r2SCAN predicts that strontium zinc tantalum oxide (Sr3ZnTa2O9) (P-3m1) has an effective hole mass mh* along the direction of largest mass of 1.02 m₀, a splitting between the top two valence bands at the VBM of 0.05 eV, a closest approach in energy of the next band to the lowest conduction band in the vicinity of the CBM of 0.14 eV and a minimum energy spacing between the highest and second-highest valence bands near the band edge of 0.00 eV. r2SCAN+rVV10 predicts that rhombohedral GeSe (R3m) has an effective hole mass mh* along the direction of largest mass of 0.31 m₀, a splitting between the top two valence bands at the VBM of 2.19 eV, a closest approach in energy of the next band to the lowest conduction band in the vicinity of the CBM of 0.69 eV, a minimum energy spacing between the highest and second-highest valence bands near the band edge of 2.04 eV, an abs(Ec↑ − Ec↓) of 0.00 eV and an absolute VBM offset between spin channels of 0.00 eV. r2SCAN gives TlSe-type TlInS2 an effective hole mass mh* along the direction of largest mass of 2.18 m₀, a splitting between the top two valence bands at the VBM of 0.99 eV, a closest approach in energy of the next band to the lowest conduction band in the vicinity of the CBM of 1.81 eV and a minimum energy spacing between the highest and second-highest valence bands near the band edge of 0.91 eV. r2SCAN+rVV10 gives CaInTeI2 (P-3m1) an effective hole mass mh* along the direction of largest mass of 8.09 m₀, a splitting between the top two valence bands at the VBM of 0.76 eV, a closest approach in energy of the next band to the lowest conduction band in the vicinity of the CBM of 0.84 eV, a minimum energy spacing between the highest and second-highest valence bands near the band edge of 0.72 eV and an average in-plane electron effective mass of 0.17 m₀.